Simulation summary

InAlP2:Ge (P-4m2, [Ge] = 3.4×10²⁰ cm⁻³, 3.12% of In sites), ordered alloy, neutral dopants in a periodic supercell, undoped r2SCAN lattice parameters, without SOC
functional: LAK on r²SCAN geometries
remark: not checked against measurements
share of the conduction band edge on Ge: 3.8 %
spin splitting of the conduction band edge (minority minus majority): 0.021 eV